DFT results

At the r²SCAN level, an Y2Co3Ge(10-10) slab (No. 194) (9.0 Å thin film) shows a work function of 2.97 eV.